Calculations on Ag₂CdCl₆Cu (space group P1) with r2SCAN shifted to the HSE06 gap yield a theoretical onset above band gap of 0.09 eV, an onset of direct absorption at 10 per μm of 2.01 eV and an efficiency of an ideal solar cell 0.5 μm thick by direct absorption of 21.3 %.
Calculations on Ag₂AuPSe₄ (space group I4̄) with r2SCAN+rVV10 shifted to the HSE06 gap yield a theoretical onset above band gap of 0.02 eV, an onset of direct absorption at 10 per μm of 1.85 eV, a direct absorption at 589 nm of 25 per μm and an efficiency of an ideal solar cell 0.5 μm thick by direct absorption of 26.1 %.
With r2SCAN+rVV10 shifted to the HSE06 gap, we obtain for Cl₂Cs₃ORb (space group Immm) a theoretical onset above band gap of 1.71 eV, an onset of direct absorption at 10 per μm of 6.14 eV, a direct absorption at 589 nm of 0.083 per μm and an efficiency of an ideal solar cell 0.5 μm thick by direct absorption of 5.4 %.
With r2SCAN+U shifted to the HSE06 gap, we obtain for Al₂O₇V₂ (space group C2/c) a theoretical onset above band gap of 0.05 eV, an onset of direct absorption at 10 per μm of 2.65 eV, a direct absorption at 589 nm of 0.00 per μm and an efficiency of an ideal solar cell 0.5 μm thick by direct absorption of 10.5 %.
With r2SCAN+U shifted to the HSE06 gap, we obtain for AgCr3O8 (space group C2/m) a theoretical onset above band gap of 0.04 eV, an onset of direct absorption at 10 per μm of 2.63 eV, a direct absorption at 589 nm of 0.00 per μm and an efficiency of an ideal solar cell 0.5 μm thick by direct absorption of 13.7 %.
With r2SCAN+rVV10 shifted to the HSE06 gap, we obtain for DyTb₂Te₆Tl₃ (space group C2/m) (remark: 4f levels left out) a theoretical onset above band gap of 1.37 eV, an onset of direct absorption at 10 per μm of 2.82 eV, a direct absorption at 589 nm of 0.095 per μm and an efficiency of an ideal solar cell 0.5 μm thick by direct absorption of 5.3 %.
With r2SCAN+rVV10 shifted to the HSE06 gap, we obtain for K₂PbSb₂Sn (space group P3m1) a theoretical onset above band gap of 0.65 eV, an onset of direct absorption at 10 per μm of 0.92 eV, a direct absorption at 589 nm of 52 per μm and an efficiency of an ideal solar cell 0.5 μm thick by direct absorption of 0.3 %.
Calculations on InP₃Sr₃ (space group Pnma) with r2SCAN+rVV10 shifted to the HSE06 gap yield a theoretical onset above band gap of 0.28 eV, an onset of direct absorption at 10 per μm of 2.64 eV, a direct absorption at 589 nm of 3.6 per μm and an efficiency of an ideal solar cell 0.5 μm thick by direct absorption of 23.2 %.